Computed values

Formula & System & Theory & Remark & Result \\
\hline
α-cristobalite SiO2(101) with a single-silanol surface concentration of 4.9 × 10¹⁴ cm⁻² & reaction O-InMe2* + H → O-InMe* + CH4 (ligand's removal by a hydrogen atom; following O-H* + InMe3 → O-InMe2* + CH4; the grafted In is bonded to one O and one OH of the surface), slab area 1.63 nm² per cell & rev-vdW-DF2//r2SCAN+rVV10 & not checked against measurements; a lower path may exist; an electron probably moves, or a bond changes, on adsorption; the surface has already gained unpaired spins & activation barrier (from the adsorbed state) 0.16 eV \\
Si(100)-(2×1)-H with singly H-terminated dimer atoms & reaction Si-H* + Mn(EtCp)2 → Si-Mn(EtCp)* + EtCpH (ligand exchange on a hydrogen-ended surface), periodic surface cell, 1.18 nm² & r2SCAN+rVV10 & not checked against measurements; a higher saddle may lie on the way; a spin crossing wasn't calculated; its electronic state is in doubt; the path was followed in a higher electronic state; the saddle covers only a later part of the step & activation barrier (from the adsorbed state) 1.26 eV; overall barrier (largest rise from any state to a later one, desorption included) 1.26 eV \\
clean Ge(111)-(2×2) with adatoms & reaction GeH3CH3(g) → GeH2CH3* + H* (dissociative adsorption; GeH2CH3 goes to the Ge rest atom and H to the Ge adatom) at an adatom and the nearest rest atom (bare Ge and bare Ge), periodic surface cell, 1.66 nm² & rev-vdW-DF2//r2SCAN+rVV10 & r2SCAN+rVV10 missed its lab check on barriers; a lower path may exist & activation barrier (from the adsorbed state) 0.84 eV; transition-state energy (relative to the separated reactants) 0.55 eV; reverse barrier 1.32 eV; overall barrier (largest rise from any state to a later one) 0.84 eV \\
(0001) face of beta-Si3N4 carrying 6.0 NH2 and 6.0 NH groups per square nanometer & etch step (*N)2(*NH)SiBr + HF(g) → (*N)2(*NH)SiF + HBr(g) (HF replacing Br), supercell cross-section 1.50 nm² & HSE06-D3(BJ)//r2SCAN+rVV10 with a ωB97M-V cluster correction & r2SCAN+rVV10 missed its lab check on barriers & activation barrier (from the adsorbed state) 1.72 eV \\